Calculated properties

Crystal  Space group  System  Method  Theoretical band gap Eg [eV]
LiZn2AlO4  No. 121  -  hybrid DFT (HSE06)  4.30
Sr6Pt2Au  P-31m  -2.4% biaxial strain in the (0001) plane  optB88-vdW  0.00
C4H6As10  No. 14  -  HSE06+D3(BJ)  0.70
SrSbO3  No. 12  -  DFT-PBEsol  0.86
Hf2PtNiSi4  No. 6  -0.75% (001) biaxial strain  AM05  0.00
RbNa2VO4  I-42m  -  DFT (r2SCAN)  4.22
Cs2InF5  P4/mmm  -1.5% biaxial strain in the (001) plane  hybrid DFT (HSE06)  7.04
HfTaSnSe6  No. 8  -  HSE06+D3(BJ)  0.00
Sc3RuGa2Zn3  No. 189  -  DFT (LDA)  0.00
Ta4N5  No. 87  -1% (100) biaxial strain  DFT (LDA)  0.00
PbZnTe2  No. 123  -  vdW-DF-C09  0.00
BaCaPBr  R-3m  -  DD-r2SCANH  3.51